Computed values

TiSTe, As substituting for Te in a sheet, 1 in 12 by DFT-LDA (remark: doubtful: it includes the strain energy of another functional's geometry) -> substitutional energy 0.71 eV
GaAl3N4 in P-42m, Sn substituting for Ga, under -3% of biaxial strain in the (001) plane, 1 in 4 by PET-OMat-S (machine-learned potential) -> substitutional energy 2.37 eV